First-principles data

Formula  System  Method  Carbon-13 contact hyperfine coupling [MHz]  b(¹³C) (where A∥ = a + 2b) [MHz]  net unpaired spin inside the atomic Voronoi polyhedron [electrons]  Integrated s spin density inside the atomic PAW sphere [electrons]  p contribution to the site's PAW-sphere spin magnetisation [electrons]
4H-SiC  chlorine–vacancy complex (Cl(C)–V(Si)), 4H polytype, charge +1, spin 1, on the hexagonal site of Si and the quasi-cubic site of C, about Cs symmetry, nucleus: C with 3 Si at 1.83 to 1.84 Å, with the most spin, mean of 2 alike  HSE06  58.9  24.8  0.568  0.025  0.284